First-principles data

copper germanium telluride (Cu2GeTe3) (Cm, No. 8), vanadium atom occupying a Ge lattice site, 1 in 5
functional: r2SCAN
lattice constant a: 7.329 Å
lattice constant b: 12.67 Å
c-axis lattice parameter: 4.225 Å
average nearest-neighbor distance at the 4-coordinate dopant site: 2.643 Å
volumetric strain based on volume per atom: -0.390 %

Mn6MoTi5, (001)-oriented slab, about 12 Å thick ({110} on the underlying cubic axes)
functional: PBEsol
calculated bandgap energy: 0.00 eV

YB (Cmcm, No. 63), neutral B-site vacancy, 36-atom cell, B-rich
functional: PET-MAD-S 1.6 (machine-learned potential)
E_form: 2.42 eV

Sc8Cu8PO15 (P3m1)
functional: PBEsol
highest spin moment of any atom: 0.208 Bohr magnetons

germanium ditelluride (GeTe2) (C2/c, No. 15), (001) surface, 20.1 Å film
functional: MS-B86bl
electron affinity χ: 4.84 eV

Ti3B2 (P4/mbm, No. 127), vanadium atom occupying a Ti lattice site (12-fold site), 1 in 18
functional: r2SCAN
lattice constant a: 6.018 Å
c-axis lattice parameter: 3.211 Å
average nearest-neighbor distance at the 12-coordinate dopant site: 2.616 Å
volumetric strain based on volume per atom: -0.958 %

Mo5Nb3 (Im-3m, No. 229)
functional: r2SCAN
cell volume per atom: 16.4 Å3/atom

AlIn4P2Sb3 (Imm2, No. 44), (010) surface, 4.4 Å film
functional: PBEsol
calculated bandgap energy: 0.39 eV